DFT results

r2SCAN meta-GGA gives the F_O defect in β-gallium sesquioxide (C2/m) (4i lattice site, nearest-neighbour shell of 3 Ga atoms, mean separation 1.91 Å) a Bader charge of the F atom (defect charge +1) of -0.79 e.
r2SCAN meta-GGA predicts that F on O's site in Dy2O3 (Ia-3) has a Bader charge of the F atom (defect charge +1) of -0.85 e.
r²SCAN+rVV10 predicts that the F_i defect in gamma-indium(II) selenide (R3m) has a Bader charge of the F atom (defect charge -1) of -0.87 e.
r2SCAN meta-GGA predicts that the F_O defect in Si2ON2 (disilicon dinitride oxide) (Cmc2_1) (remark: this charge state isn't settled) has a Bader charge of the F atom (defect charge -2) of -0.89 e.
r2SCAN meta-GGA predicts that the F_O defect in C-type yttrium sesquioxide has a Bader charge of the F atom (defect charge +1) of -0.86 e.
r²SCAN+rVV10 predicts that the F_Sb defect in AlSb (aluminium antimonide) (remark: may be far off, from a poor partition) has a Bader charge of the F atom (defect charge +2) of -0.98 e, a Bader charge of the F atom (defect charge 0) of -1.02 e and a Bader charge of the F atom (defect charge -2) of -1.01 e.
r2SCAN meta-GGA predicts that the F_i defect in fluorite ceric oxide (remark: the guest may have taken a host atom's site) has a Bader charge of the F atom (defect charge +3) of -0.78 e and a Bader charge of the F atom (defect charge +1) of -0.77 e.
r2SCAN meta-GGA predicts that the F_i defect in ordered Hf0.5Zr0.5O2 (P2_1) (chemically ordered alloy) has a Bader charge of the F atom (defect charge -1) of -0.80 e.